DFT results

compound; space group; theory; result
AuBaMgSn2; I-4m2; r2SCAN; "per-atom electron population of the occupied Sn(5p) states 3.6; barycentre of the filled part of the Sn 5p band referenced to the Fermi energy -2.38 eV"
Ga2SbY; P4/mmm; r2SCAN; "per-atom electron population of the occupied Sb(5s) states 1.5; barycentre of the filled part of the Sb 5s band referenced to the Fermi energy -9.57 eV; per-atom electron population of the occupied Sb(5p) states 3.2; barycentre of the filled part of the Sb 5p band referenced to the Fermi energy -3.46 eV"